First-principles data

amorphous Hf2Si2O5N2 network, reaction Si-N + H2 → Si-H + H-N of one molecule with one Si-N bond, at one 1.74 Å bond picked as typical, with the attacked Si bonded to 1 O and 3 N, and the leaving N to 2 Si and 1 Hf at angles of 91° and 138° to the bond, at the transition state by r2SCAN+rVV10 (remark: a learned potential made the glass; other bonds change too; the attacked bond doesn't fully break) => Bader charge on the attacked Si atom 3.10 e, Bader charge of the leaving nitrogen -1.90 e, Bader charge of the molecule's attacking hydrogen -0.46 e, Bader charge on the transferred H atom 0.25 e
silicon oxycarbide (amorphous, 9 at% C, 0 at% H, model formula Si42C10O64), reaction Si-C + H2S → Si-SH + H-C of one molecule with one Si-C bond, at one 1.97 Å bond picked for a low product, with the attacked Si bonded to 3 O and 1 C, and the leaving C to 4 Si at angles of 100°, 110° and 111° to the bond, at the transition state by r2SCAN+rVV10 (remark: the glass is a bond-switching model; the highest of 2 saddles) => Bader charge on the attacked Si atom 3.02 e, Bader charge of the leaving carbon -2.64 e, atoms-in-molecules (AIM) net charge of the molecule's sulfur -0.52 e, Bader charge on the transferred H atom 0.53 e
SiOCN glass (H atomic fraction 11%, model stoichiometry Si40O40N18C10H14), reaction Si-O + HBr → Si-Br + H-O of one molecule with one Si-O bond, transition state of attack on Si bonded to 2 O and 2 C at one representative 1.64 Å bond, displacing O bonded to 2 Si at 120° to that bond by r2SCAN+rVV10 (remark: the glass is a bond-switching model; a higher saddle may lie on the way) => Bader charge on the attacked Si atom 2.76 e, Bader charge of the leaving oxygen -1.47 e, atoms-in-molecules (AIM) net charge of the molecule's bromine -0.62 e, Bader charge on the transferred H atom 0.63 e
hydrogenated amorphous silicon carbide (SiC:H) with 42% H (modelled as Si40C44H60), reaction Si-Si + H2S → Si-SH + H-Si of one molecule with one Si-Si bond, at one 2.21 Å bond picked for a low transition state, with the attacked Si bonded to 1 H, 2 C and 1 Si, and the leaving Si to 3 C and 1 Si at angles of 88°, 100° and 115° to the bond, with the molecule beside it, before it reacts by r2SCAN+rVV10 (remark: the glass is a bond-switching model) => Bader charge on the attacked Si atom 1.69 e, Bader charge of the leaving silicon 2.28 e, atoms-in-molecules (AIM) net charge of the molecule's sulfur 0.11 e, Bader charge on the transferred H atom -0.05 e
hydrogenated amorphous silicon, with 10% H (modelled as H12Si108), reaction Si-H + HCl → Si-Cl + H2 of one molecule with one Si-H bond, at one 1.5 Å bond picked as typical, with the attacked Si bonded to H at 1.50, Si at 2.38, Si at 2.39 and Si at 2.41 Å, and the leaving H to 1 Si, with the molecule beside it, before it reacts by r2SCAN+rVV10 (remark: a learned potential made the glass) => Bader charge on the attacked Si atom 0.46 e, Bader charge of the leaving hydrogen -0.63 e, atoms-in-molecules (AIM) net charge of the molecule's chlorine -0.42 e, Bader charge on the transferred H atom 0.32 e
bond-switch-generated a-SiO2 of normal density, reaction Si-O + HCl → Si-Cl + H-O of one molecule with one Si-O bond, in the cleavage product of an individual 1.62 Å Si–O bond chosen for a low-lying transition state, target Si bearing 4 O, departing O shared by 2 Si, bridging angle 122° by r2SCAN+rVV10 (remark: the glass is a bond-switching model; the attacked bond doesn't fully break) => Bader charge on the attacked Si atom 3.22 e, Bader charge of the leaving oxygen -1.55 e, atoms-in-molecules (AIM) net charge of the molecule's chlorine -0.76 e, Bader charge on the transferred H atom 0.70 e
fluorosilicate glass (SiOF) with 7% F (modelled as Si36F8O68), reaction Si-O + HBr → Si-Br + H-O of one molecule with one Si-O bond, at one 1.62 Å bond picked for a low transition state, with the attacked Si bonded to 1 F and 3 O, and the leaving O to 2 Si at an angle of 122° to the bond, in the product by r2SCAN+rVV10 (remark: the glass is a bond-switching model; the attacked bond doesn't fully break) => Bader charge on the attacked Si atom 3.15 e, Bader charge of the leaving oxygen -1.49 e, atoms-in-molecules (AIM) net charge of the molecule's bromine -0.66 e, Bader charge on the transferred H atom 0.66 e
a-SiOₓ (x = 1.75, Si40O70 model), reaction Si-O + HBr → Si-Br + H-O of one molecule with one Si-O bond, at a single typical bond 1.63 Å long, where the attacked silicon has 4 Si–O bonds and the leaving oxygen has 2 O–Si bonds 137° apart, ahead of the molecule's arrival by r2SCAN+rVV10 (remark: the glass is a bond-switching model) => Bader charge on the attacked Si atom 3.26 e, Bader charge of the leaving oxygen -1.63 e
amorphous Si2N2O network, reaction Si-N + CH3OH → Si-OCH3 + H-N of one molecule with one Si-N bond, at one 1.69 Å bond picked as typical, with the attacked Si bonded to 1 O and 3 N, and the leaving N to 3 Si at angles of 90° and 156° to the bond, before the molecule comes by r2SCAN+rVV10 (remark: a learned potential made the glass) => Bader charge on the attacked Si atom 3.15 e, Bader charge of the leaving nitrogen -2.32 e